DFT results

1. amorphous SiO$_{2}$ surface with an OH density of 4.1 nm⁻², reaction O-H* + O-NbCl4* → (O)2NbCl3* + HCl (later ligand exchange; following O-H* + NbCl5 → O-NbCl4* + HCl; the grafted Nb is bonded to one O and one OH of the surface), 1.45 nm² cell: r2SCAN+rVV10 (remark: one patch of a glass that a learned potential made) d(H–Cl) at the TS (bond formed) 1.63 Å, R(O-H) in the transition-state geometry, bond broken 1.16 Å, R(Nb-Cl) in the transition-state geometry, bond broken 2.62 Å, lower-bound estimate of the transition structure's imaginary frequency 131 1/cm